DFT results

lead(II) zirconate (Amm2)
functional: r2SCAN, averaged at 300 K
direction-averaged hole mass: 0.66 m0

YInTeO₆ (P321)
functional: r2SCAN, without spin-orbit coupling, averaged at 300 K
direction-averaged hole mass: 13.39 m0

NaMnBi (Cmcm)
functional: r2SCAN+rVV10, averaged at 300 K
direction-averaged hole mass: 0.50 m0

Si17N21 (C2/m)
functional: r2SCAN, averaged at 300 K
direction-averaged hole mass: 1.02 m0

MgAl₃Te₄I (P3m1)
functional: r2SCAN+rVV10, without spin-orbit coupling, averaged at 300 K
direction-averaged hole mass: 1.72 m0

argutite (germanium(IV) oxide)
functional: r2SCAN, averaged at 300 K
direction-averaged hole mass: 1.388 m0

NaSnN (P6₃mc)
functional: r2SCAN, averaged at 300 K
direction-averaged hole mass: 1.14 m0

La₄AuO₄I₃ (Amm2)
functional: r2SCAN, averaged at 300 K
direction-averaged hole mass: 3.62 m0

Sn₆SiO₈ (F4̄3m)
functional: r2SCAN+rVV10, averaged at 300 K
direction-averaged hole mass: 1.38 m0

bismuth(III) chloride (Immm)
functional: r2SCAN+D4, averaged at 300 K
direction-averaged hole mass: 0.56 m0

InRhSe2Cl2 (P21/m)
functional: r2SCAN+rVV10, averaged at 300 K
direction-averaged hole mass: 0.49 m0

CaP₂Br₂ (P2₁)
functional: r2SCAN+rVV10, averaged at 300 K
direction-averaged hole mass: 0.50 m0

Pb2MgTeO6 (Fm-3m)
functional: a calculation of effective masses (r2SCAN on HSE06's structure, without spin-orbit coupling)
direction-averaged hole mass: 1.03 m0
electron density-of-states effective mass: 0.51 m0
m*e along the lightest axis: 0.50 m0
effective electron mass mn* in the direction of largest mass: 0.50 m0
vertical energy gap from the conduction band edge to the next band up: 3.71 eV
DOS effective mass md* for holes: 2.88 m0

potassium hexaiodotellurate(IV) (P2₁/c)
functional: r2SCAN+rVV10, averaged at 300 K
direction-averaged hole mass: 1.56 m0

CaInCl₄ (C2/m)
functional: r2SCAN+rVV10, averaged at 300 K
direction-averaged hole mass: 2.17 m0

Tl2SrSe2 (R-3m)
functional: r2SCAN+rVV10, averaged at 300 K
direction-averaged hole mass: 0.37 m0